First-principles data

| Crystal | Space group | Case | Theory | Remark | Result | experiment |
|---|---|---|---|---|---|---|
| Ni4Ta2O9 | P-3c1 | neutral O vacancy, O-rich | r²SCAN | - | formation energy 5.10 eV | - |
| rhombohedral Hf4C3P | R-3m | - | r²SCAN | - | volume 13.8 Å³ per atom | - |
| rhombohedral MgB9N | R-3m | interstitial Au (Au_i) | a hydrogen-like model (on r2SCAN's band mass) | a hydrogen-like estimate | defect's donor level by HSE06, below the conduction-band bottom 0.03 eV; defect's deepest level by HSE06, from the nearer band edge 0.03 eV | - |
| cubic IrAsTe | P2_13 | - | HSE | - | theoretical least direct gap 2.01 eV | - |
| orthorhombic yttrium monoaluminate | - | - | r²SCAN | - | density 5.35 g/cm³; energy above competing phases -2 meV/atom; cohesive energy 6.88 eV/atom | density 5.37 g/cm³ (perovskite, single crystal) |
| alpha-Y2Si2O7 | P-1 | - | r²SCAN | - | formation energy -3.50 eV per atom | - |
| monoclinic Si16OS31 | C2 | - | B3LYP | - | density 2.13 g/cm³; energy above competing phases 81 meV/atom | - |
| tetragonal NiTiTeO6 | P4_2nm | - | HSE | - | formation energy -1.85 eV per atom | - |
| monoclinic Nd5SiTe5 | C2/m | - | r²SCAN | - | bulk modulus 49 GPa | - |
| Sr2Ca2As2O | I4/mmm | - | r2SCAN+rVV10 | - | shear modulus 44 GPa; Young's modulus 106 GPa | - |
| monoclinic SrSn3S4 | Pm | - | r2SCAN+rVV10 | - | formation energy -0.98 eV per atom | - |
| tetragonal ZnGa2SiP4 | I-42m | (102) surface plane | r²SCAN | - | ionization potential 5.62 eV | - |